DFT results

| compound | space group | functional | result |
|---|---|---|---|
| CsCu2S2 | Pnnm | rev-vdW-DF2 | density 4.78 g/cm³; states at Fermi level 0.528 per eV per atom |
| CaIn | Pm-3m | r2SCAN | density 4.55 g/cm³; energy above competing phases 7 meV/atom; cohesive energy 2.82 eV/atom; states at Fermi level 0.43 per eV per atom |